First-principles data

Task: estimate the ωB97X-D3(BJ) result for the product complex of the gas-phase ligand exchange Ti(CH3)2Cp2 + BH3 → TiH(CH3)Cp2 + BH2CH3 (calculated as a singlet).
Answer: B-C distance (bond that the reaction forms) 1.60 Å and B-C Mayer bond order (bond that the reaction forms) 1.15